Computed values

| crystal | symmetry | theory | result |
|---|---|---|---|
| AlZn12Mg3OF31 | Cm | r2SCAN+rVV10 | K0 119 GPa |
| Fe5Bi3O12 | Ia-3d | r2SCAN+rVV10 | enthalpy of formation -1.58 eV atom⁻¹ |